NaAgH2O2 (Pma2), -1.2% (010) biaxial strain by PBEsol -> electron band mass 0.64 m0
TmMnAl9 (P63/mmc) by PBE -> E_f -0.1 eV atom⁻¹